Computed values

[r2SCAN] Bi8In4Nb3TcO28 (P1, no. 1), (010) facet (remark: perhaps lowered by a distortion): surface energy = 0.76 J/m²
[r2SCAN] Ti2Rh3Cu (P4/mmm, no. 123), (001) facet: surface energy = 2.06 J/m²
[r²SCAN+rVV10] LaZn3As3 (Pnma, no. 62), (112) facet: surface energy = 0.82 J/m²
[r²SCAN+rVV10] Cu2ZnSiTe4 (I-4, no. 82), (101) facet: surface energy = 0.53 J/m²
[r²SCAN+rVV10] Ba2Ga3Ge (Pmm2, no. 25), (012) facet: surface energy = 0.79 J/m²
[r²SCAN+rVV10] Nb14S5 (Pnma, no. 62), (101) facet: surface energy = 2.02 J/m²
[r²SCAN+rVV10] Li3La4Bi8 (P-4m2, no. 115), (103) facet: surface energy = 0.77 J/m²
[r2SCAN] LaGeSb (Cmcm, no. 63), (021) facet: surface energy = 0.73 J/m²